Computed values

* MnIr(112)/Si₃Ge(112) [diamond structure (110)]: r²SCAN+rVV10 d_min (film–substrate) 2.39 Å, interfacial dipole shift -0.56 eV